{"formula": "hexagonal NbMoN2", "sg": "P-6m2, #187", "xc": "DFT (r2SCAN)", "density of states within about 0.4 eV of the Fermi level [states/eV per atom]": 0.536}
{"formula": "trigonal Cd3SSeTe", "sg": "P3m1, #156", "case": "Sb_Te defect, substituted fraction x = 1/4", "xc": "DFT (PBEsol)", "substitution energy [eV]": 1.3}
{"formula": "trigonal tellurium(0001) surface", "case": "film 6.0 angstroms in thickness", "xc": "hybrid DFT (HSE06)", "ionization potential [eV]": 5.9, "observed": "Te (P3121): ionisation energy = 4.9 eV (sum of gap and electron affinity)"}
{"formula": "trigonal Tl2As2TiS6", "sg": "P-3, #147", "xc": "DFT (r2SCAN)", "remark": "doubtful: it includes the strain energy of another functional's geometry", "formation energy [eV/atom]": -0.6}